Simulation summary

Ba-Pd-Sn compound BaPdSn$_{2}$ (No. 166) by r2SCAN => imaginary part of the interband dielectric function at 3 eV 11, imaginary part of the interband dielectric function at 5 eV 5.8
barium gold bismuth antimonide (BaAu$_{2}$BiSb) (No. 129) by r²SCAN+rVV10 => imaginary part of the interband dielectric function at 3 eV 14, imaginary part of the interband dielectric function at 5 eV 7.5
MgRhCuIn (F-43m) by r2SCAN => imaginary part of the interband dielectric function at 3 eV 11, imaginary part of the interband dielectric function at 5 eV 6.6
Ba-Pd-Ga compound Ba$_{3}$Pd$_{3}$Ga$_{8}$ (No. 71) by r2SCAN => imaginary part of the interband dielectric function at 0.5 eV 41, imaginary part of the interband dielectric function at 0.75 eV 30, imaginary part of the interband dielectric function at 1 eV 26, imaginary part of the interband dielectric function at 1.25 eV 23, imaginary part of the interband dielectric function at 1.5 eV 26, imaginary part of the interband dielectric function at 2 eV 23
Y-Zn-In compound Y$_{2}$ZnIn$_{3}$ (No. 25) by r2SCAN => imaginary part of the interband dielectric function at 0.5 eV 32, imaginary part of the interband dielectric function at 0.75 eV 26, imaginary part of the interband dielectric function at 1 eV 23, imaginary part of the interband dielectric function at 1.25 eV 21, imaginary part of the interband dielectric function at 1.5 eV 20, imaginary part of the interband dielectric function at 2 eV 24
Mg-Co-Al compound MgCo$_{2}$Al$_{3}$ (No. 123) by r2SCAN => imaginary part of the interband dielectric function at 3 eV 13, imaginary part of the interband dielectric function at 5 eV 8.1
niobium vanadium phosphide (NbVP) (No. 62) by r2SCAN => imaginary part of the interband dielectric function at 0.5 eV 93, imaginary part of the interband dielectric function at 0.75 eV 62, imaginary part of the interband dielectric function at 1 eV 39, imaginary part of the interband dielectric function at 1.25 eV 28, imaginary part of the interband dielectric function at 1.5 eV 29, imaginary part of the interband dielectric function at 2 eV 24
Sc-Cu compound ScCu$_{3}$ (No. 223) by r2SCAN => imaginary part of the interband dielectric function at 3 eV 11, imaginary part of the interband dielectric function at 5 eV 11
Ca-Cu-Al compound CaCu$_{2}$Al$_{10}$ (No. 69) by r2SCAN => imaginary part of the interband dielectric function at 3 eV 13, imaginary part of the interband dielectric function at 5 eV 3.7
ZrNb3B4 (Pmm2) by r2SCAN => imaginary part of the interband dielectric function at 3 eV 16, imaginary part of the interband dielectric function at 5 eV 14
Hf-Mn-In compound HfMn$_{4}$In (No. 216) by r2SCAN => imaginary part of the interband dielectric function at 0.5 eV 67, imaginary part of the interband dielectric function at 0.75 eV 49, imaginary part of the interband dielectric function at 1 eV 49, imaginary part of the interband dielectric function at 1.25 eV 32, imaginary part of the interband dielectric function at 1.5 eV 31, imaginary part of the interband dielectric function at 2 eV 24
strontium rhodium zinc boride (SrRh$_{2}$Zn$_{2}$B) (No. 123) by r2SCAN => imaginary part of the interband dielectric function at 0.5 eV 9.5, imaginary part of the interband dielectric function at 0.75 eV 15, imaginary part of the interband dielectric function at 1 eV 19, imaginary part of the interband dielectric function at 1.25 eV 21, imaginary part of the interband dielectric function at 1.5 eV 20, imaginary part of the interband dielectric function at 2 eV 13
Sr-Au-Sn compound SrAu$_{2}$Sn$_{2}$ (No. 11) by r2SCAN => imaginary part of the interband dielectric function at 0.5 eV 64, imaginary part of the interband dielectric function at 0.75 eV 32, imaginary part of the interband dielectric function at 1 eV 23, imaginary part of the interband dielectric function at 1.25 eV 24, imaginary part of the interband dielectric function at 1.5 eV 17, imaginary part of the interband dielectric function at 2 eV 11
magnesium aluminum sulfide (MgAl$_{5}$S$_{8}$) (No. 216) by r2SCAN => imaginary part of the interband dielectric function at 0.5 eV 5.2, imaginary part of the interband dielectric function at 0.75 eV 2.2, imaginary part of the interband dielectric function at 1 eV 0.81, imaginary part of the interband dielectric function at 1.25 eV 0.09, imaginary part of the interband dielectric function at 1.5 eV 0.16, imaginary part of the interband dielectric function at 2 eV 0.02
antiperovskite NNi$_{3}$Pd by r2SCAN => imaginary part of the interband dielectric function at 3 eV 10, imaginary part of the interband dielectric function at 5 eV 7.1
yttrium iridium boride (Y$_{2}$Ir$_{5}$B$_{4}$) (No. 69) by r2SCAN => imaginary part of the interband dielectric function at 3 eV 13, imaginary part of the interband dielectric function at 5 eV 9.1